{"formula": "oldhamite (calcium monosulfide)", "case": "at 300 K", "xc": "DFT (r2SCAN)", "median phonon mean free path for heat conduction [nm]": 43, "median heat-carrier speed [km/s]": 3.5, "median relaxation time τ of the heat carriers [ps]": 11}
{"formula": "carborundum", "sg": "P3m1", "case": "at 300 K", "xc": "DFT (r2SCAN)", "median phonon mean free path for heat conduction [nm]": 720, "median heat-carrier speed [km/s]": 7.0, "median relaxation time τ of the heat carriers [ps]": 87}
{"formula": "lanthanum zirconium oxide pyrochlore", "case": "at 300 K", "xc": "DFT (r2SCAN)", "median phonon mean free path for heat conduction [nm]": 20, "median heat-carrier speed [km/s]": 3.4, "median relaxation time τ of the heat carriers [ps]": 5.0}
{"formula": "Li2Ba2US5", "sg": "C2/m", "case": "at 600 K", "xc": "DFT (r2SCAN)", "median phonon mean free path for heat conduction [nm]": 16, "median heat-carrier speed [km/s]": 2.0, "median relaxation time τ of the heat carriers [ps]": 7.2}
{"formula": "BaSn2S5", "sg": "Pccn", "case": "at 300 K", "xc": "r2SCAN+rVV10", "median phonon mean free path for heat conduction [nm]": 26, "median heat-carrier speed [km/s]": 2.0, "median relaxation time τ of the heat carriers [ps]": 13}
{"formula": "FeCrF6", "sg": "R-3", "case": "at 300 K", "xc": "r2SCAN+U", "median phonon mean free path for heat conduction [nm]": 23, "median heat-carrier speed [km/s]": 3.4, "median relaxation time τ of the heat carriers [ps]": 6.3}
{"formula": "BaCaSi", "sg": "Pnma", "case": "at 600 K", "xc": "DFT (r2SCAN)", "median phonon mean free path for heat conduction [nm]": 20, "median heat-carrier speed [km/s]": 1.9, "median relaxation time τ of the heat carriers [ps]": 9.3}
{"formula": "IrSn4", "sg": "P3121", "case": "at 600 K", "xc": "DFT (r2SCAN)", "median phonon mean free path for heat conduction [nm]": 36, "median heat-carrier speed [km/s]": 2.1, "median relaxation time τ of the heat carriers [ps]": 13}